Calculated properties

## K2NaRbAg2Bi2 [Pm]
DFT-LDA results
ΔH_mix relative to K3RbAg2Bi2 (Pm) and Na3RbAg2Bi2 (Pm): 1.229 meV per atom